Calculated properties

Formula & Symmetry & Method & Magnetic moment [μB per atom] \\
\hline
TaWB2 & Pmmn & r²SCAN & 0.0 \\